{"formula": "tetragonal CoP2Zr", "sg": "P4/nmm", "xc": "r2SCAN", "remark": "without LO-TO splitting", "highest-frequency Γ mode without LO–TO splitting [cm^-1]": 391}
{"formula": "In2GaAlO6", "sg": "P-6m2", "xc": "LDA", "frequency of the lowest Γ-point optical mode (negative values denote imaginary frequencies) [cm^-1]": 90.90}
{"formula": "PtPdSi", "sg": "F-43m", "case": "+1.5% uniaxial strain along [001]", "xc": "r2SCAN", "mean atomic volume [Å³ per atom]": 15}
{"formula": "trigonal Cd6S4SeTe", "sg": "P3m1", "xc": "PET-MAD-S 1.6 (machine-learned potential)", "remark": "without LO-TO splitting", "highest-frequency Γ mode without LO–TO splitting [cm^-1]": 292}
{"formula": "rhombohedral BiLa2O6Ru", "sg": "R3", "case": "at 10 GPa", "xc": "SCAN", "density of electronic states g(E) within roughly 0.2 eV on either side of the Fermi level [states/eV per atom]": 0.319, "spin polarization near E_F [%]": -99.98, "largest local spin magnetic moment μ_spin [μ_B]": 0.783}
{"formula": "monoclinic O6ThTi2", "sg": "C2/c", "case": "-1% uniaxial strain along [010]", "xc": "PBEsol", "directional harmonic mean hole mass ⟨1/m_h*⟩⁻¹ [m₀]": 2.375, "energy relative to the unstrained structure [meV per atom]": 0.656, "uniaxial stress (+ tensile, − compressive) [GPa]": -1.722}
{"formula": "Bi2SSb2Te5", "case": "2D sheet", "xc": "PBEsol+D3(BJ)", "remark": "doubtful", "electron affinity χ [eV]": 4.4}
{"formula": "alpha-quartz O2Si", "sg": "P3221", "case": "-2% biaxial strain in the (0001) plane", "lab value": "unstrained O2Si (quartz, P3121): band gap = 9.0 eV (approximate)", "xc": "HSE06@PBE", "theoretical bandgap [eV]": 7.6}
{"formula": "trigonal Bi2Cd2Se5", "sg": "P-3m1", "xc": "LDA (VWN)", "remark": "doubtful: the gap is so narrow that the bands may be inverted", "conduction-band effective mass [m₀]": 0.08}
{"formula": "CrTiWN3", "sg": "P-3m1", "xc": "WC", "density of electronic states g(E) within roughly 0.4 eV on either side of the Fermi level [states/eV per atom]": 0.500, "spin polarization near E_F [%]": 10.95, "largest local spin magnetic moment μ_spin [μ_B]": 2.174}
{"formula": "tetragonal BaCaO6Ti2", "sg": "P4/mmm", "case": "-1.2% biaxial strain in the (110) plane", "xc": "LDA", "ε_⊥ (normal to the (110) plane) [%]": 0.796}
{"formula": "ThCr2Si2-type BaCo2As2", "sg": "I4/mmm", "case": "spins alternating (100) planes", "xc": "PBE", "net spin moment [μ_B/atom]": 0.0}